Simulation summary

Crystal; Space group; System; Theory; Remark; Result
AlTlO2; Fd-3m, no. 227; electrons in the conduction band; HSE06 + spin-orbit coupling; -; "highest power factor over relaxation time (300 K) 31 ×10¹⁰ W/(m K² s); highest power factor over relaxation time (600 K) 60 ×10¹⁰ W/(m K² s); highest power factor over relaxation time (900 K) 78 ×10¹⁰ W/(m K² s)"
YB4; P4/mbm, no. 127; hole carriers; HSE06 + spin-orbit coupling; -; "highest power factor over relaxation time (300 K) 0.14 ×10¹⁰ W/(m K² s); highest power factor over relaxation time (600 K) 1.3 ×10¹⁰ W/(m K² s); highest power factor over relaxation time (900 K) 3.6 ×10¹⁰ W/(m K² s)"
WO2F2; Pmc21, no. 26; electrons in the conduction band; HSE06 + spin-orbit coupling; -; "highest power factor over relaxation time (300 K) 9.8 ×10¹⁰ W/(m K² s); highest power factor over relaxation time (600 K) 19 ×10¹⁰ W/(m K² s); highest power factor over relaxation time (900 K) 28 ×10¹⁰ W/(m K² s)"
VCuRb2S4; Fddd, no. 70; hole carriers; r²SCAN + spin-orbit coupling; The undoped crystal's own electrons and holes change the coefficient by 10 μV/K or more up to 10¹⁸ per cm³ at 900 K, and the second set's often at heavier doping and lower temperature too. Those values hang on the gap, and on giving electrons and holes the same relaxation time. r2SCAN usually makes a gap too narrow. HSE06 gives these bands a gap of 2.32 eV; "highest power factor over relaxation time (300 K) 17 ×10¹⁰ W/(m K² s); highest power factor over relaxation time (600 K) 31 ×10¹⁰ W/(m K² s); highest power factor over relaxation time (900 K) 39 ×10¹⁰ W/(m K² s)"
CdMg3S4; P-43m, no. 215; hole carriers; r²SCAN + spin-orbit coupling; -; "highest power factor over relaxation time (300 K) 27 ×10¹⁰ W/(m K² s); highest power factor over relaxation time (600 K) 65 ×10¹⁰ W/(m K² s); highest power factor over relaxation time (900 K) 83 ×10¹⁰ W/(m K² s)"
AlMgON; Pca21, no. 29; electrons in the conduction band; r²SCAN + spin-orbit coupling; -; "highest power factor over relaxation time (300 K) 2.4 ×10¹⁰ W/(m K² s); highest power factor over relaxation time (600 K) 6.6 ×10¹⁰ W/(m K² s); highest power factor over relaxation time (900 K) 12 ×10¹⁰ W/(m K² s)"
marcasite-type RuAs2; Pnnm; holes; HSE06 + spin-orbit coupling; -; highest power factor over relaxation time (with a coefficient of at least 100 microvolt per K, 300 K) 22 ×10¹⁰ W/(m K² s)
TaZnO3; P-1, no. 2; electrons in the conduction band; HSE06 + spin-orbit coupling; -; "highest power factor over relaxation time (300 K) 12 ×10¹⁰ W/(m K² s); highest power factor over relaxation time (600 K) 31 ×10¹⁰ W/(m K² s); highest power factor over relaxation time (900 K) 51 ×10¹⁰ W/(m K² s)"